First-principles data

At the rev-vdW-DF2 level, a layer of atomically adsorbed Cl on θ-CuAl2(101) terminated by both Al and Cu (cell cross-section 1.41 nm^2) (remark: the surface itself rearranges; at best metastable in rev-vdW-DF2; may be far too high, as forms that rebuild the surface were set aside) shows a work function at a coverage of 11.4 per nm² of 5.39 eV and a layer-averaged Bader charge of the adsorbates at a surface density of 11.4 nm⁻² of -0.76 e. According to rev-vdW-DF2, adsorbed C2H4 on the (100) surface of iridium (cell cross-section 1.19 nm^2) has a work function at a coverage of 0.8 per nm² of 5.41 eV, a layer-averaged Bader charge of the adsorbates at a surface density of 0.8 nm⁻² of -0.08 e, a work function at a coverage of 1.7 per nm² of 5.09 eV, a layer-averaged Bader charge of the adsorbates at a surface density of 1.7 nm⁻² of -0.11 e, a work function at a coverage of 2.5 per nm² of 4.85 eV and a layer-averaged Bader charge of the adsorbates at a surface density of 2.5 nm⁻² of -0.13 e. At the RPBE//r2SCAN+rVV10 level, bare ZrN(100) following chlorine adsorption, 7.2 × 10¹⁴ cm⁻² Cl added (0.84 nm^2 surface supercell) shows a work function (WF) of 5.64 eV and a ΔΦ relative to the unmodified surface of 3.52 eV. According to RPBE on rescaled r2SCAN geometries, an unsupported (010) film with a thickness of 3.96 nm, made of zirconium silicide ZrSi2 in Cmcm (26 atomic planes, both surfaces ending in Si 2.14 Å above the adjacent Zr plane as cut) (remark: this method missed its lab check on elements' work functions) has a WF of 5.17 eV. At the RPBE on rescaled r2SCAN geometries level, a suspended 2 nm diameter [110]-oriented nanowire of molybdenum silicide MoSi2 in I4/mmm (wire stoichiometry Mo36Si70, 106 atoms in the 1D unit cell) (remark: this method missed its lab check on elements' work functions) shows a WF of 4.22 eV. According to rev-vdW-DF2, the Cp-covered NiAl(100) surface terminated by Al (cell cross-section 1.0 nm^2) has a work function at a coverage of 1.0 per nm² of 3.96 eV, a layer-averaged Bader charge of the adsorbates at a surface density of 1.0 nm⁻² of -2.03 e, a work function at a coverage of 2.0 per nm² of 3.78 eV, a layer-averaged Bader charge of the adsorbates at a surface density of 2.0 nm⁻² of -2.04 e, a work function at a coverage of 3.0 per nm² of 3.68 eV and a layer-averaged Bader charge of the adsorbates at a surface density of 3.0 nm⁻² of -2.04 e. According to r²SCAN, an unsupported (11-20) film with a thickness of 0.63 nm, made of intermetallic Pd2Al3 in P-3m1 (number of atomic layers N = 3) (remark: this method missed its lab check on elements' work functions) has a WF of 4.68 eV. At the rev-vdW-DF2//r2SCAN+rVV10 level, the clean Al(100) surface after uptake of 9.4 Br atoms/nm² (1.27 nm^2 surface supercell) (remark: a rebuilt layer, which a real surface needn't reach; r2SCAN+rVV10 missed its lab check on level shifts) shows a work function (WF) of 5.48 eV and a ΔΦ relative to the unmodified surface of 1.04 eV. According to r²SCAN, a suspended 1.04 nm diameter [100]-oriented nanowire of titanium silicide TiSi2 in Cmcm (wire stoichiometry Ti7Si14, 21 atoms in the 1D unit cell) (remark: this method missed its lab check on elements' work functions) has a WF of 4.54 eV. According to rev-vdW-DF2, an adlayer of NiCp on Al-terminated Ni2Al3(10-11) (1.21 nm² cell) has a work function at a coverage of 3.3 per nm² of 3.58 eV, a layer-averaged Bader charge of the adsorbates at a surface density of 3.3 nm⁻² of -1.53 e, a work function at a coverage of 4.1 per nm² of 4.22 eV and a layer-averaged Bader charge of the adsorbates at a surface density of 4.1 nm⁻² of -1.52 e. At the rev-vdW-DF2//r2SCAN+rVV10 level, the clean Ta(110) surface after uptake of 19.6 Cl atoms/nm² (0.92 nm^2 surface supercell) (remark: a rebuilt layer, which a real surface needn't reach; r2SCAN+rVV10 missed its lab check on level shifts) shows a work function (WF) of 5.05 eV and a ΔΦ relative to the unmodified surface of 0.12 eV. According to r²SCAN, an unsupported (10-10) film with a thickness of 0.72 nm, made of Re in P63/mmc (6 atomic layers, Re termination top and bottom, bulk-truncated d_12 = 0.80 Å) (remark: this method missed its lab check on elements' work functions) has a WF of 4.69 eV. According to PBEsol on rescaled r2SCAN geometries, a free-standing 2.34 nm thick (001) film of TaAs in I41md (16 atomic layers, unlike faces with the top one Ta-terminated) (remark: this method missed its lab check on elements' work functions; the relaxation wasn't fully converged) has an average work function of the top and bottom surfaces of 4.64 eV. At the r2SCAN+rVV10 level, initially bare CoSi2(111), ending in a Si-Co-Si trilayer, after adsorbing 0.9 O per nm² (1.10 nm² cell) shows a work function (WF) of 5.48 eV and a ΔΦ relative to the unmodified surface of 0.15 eV. According to rev-vdW-DF2, an adlayer of atomic O on Al-terminated D023-ZrAl3(110) (1.47 nm² cell) has a work function at a coverage of 0.7 per nm² of 4.22 eV and a layer-averaged Bader charge of the adsorbates at a surface density of 0.7 nm⁻² of -1.65 e. At the RPBE//r2SCAN+rVV10 level, bare NbN(100) following hydrogen adsorption, 1.3 × 10¹⁴ cm⁻² H added (0.78 nm^2 surface supercell) shows a work function (WF) of 3.55 eV and a ΔΦ relative to the unmodified surface of 0.55 eV. According to rev-vdW-DF2//r2SCAN+rVV10, initially bare Nb(110), after adsorbing 9.8 I per nm² (0.92 nm² cell) (remark: a rebuilt layer, which a real surface needn't reach; r2SCAN+rVV10 missed its lab check on level shifts) has a work function (WF) of 5.17 eV and a ΔΦ relative to the unmodified surface of 0.45 eV. At the RPBE on rescaled r2SCAN geometries level, a suspended 0.94 nm diameter [100]-oriented nanowire of osmium silicide OsSi in Pm-3m (wire stoichiometry Os8Si8, 16 atoms in the 1D unit cell) (remark: this method missed its lab check on elements' work functions) shows a WF of 4.55 eV. At the RPBE on rescaled r2SCAN geometries level, a free-standing 0.58 nm diameter [10-10] nanowire of NbSi2 in P6222 (15 atoms per repeat, as Nb5Si10) (remark: this method missed its lab check on elements' work functions; partly reconstructed from the ideal cut) shows a WF of 3.98 eV. According to RPBE//r2SCAN+rVV10, the clean Co(0001) surface after uptake of 1.6 H atoms/nm² (0.63 nm^2 surface supercell) (remark: its electronic state is in doubt; r2SCAN+rVV10 missed its lab check on level shifts) has a work function (WF) of 4.82 eV and a ΔΦ relative to the unmodified surface of -0.01 eV. According to PBEsol on rescaled r2SCAN geometries, a free-standing 0.63 nm diameter [100] nanowire of Ru2Al3 in I4/mmm (7 atoms per repeat, as Al4Ru3) (remark: this method missed its lab check on elements' work functions) has a WF of 3.93 eV.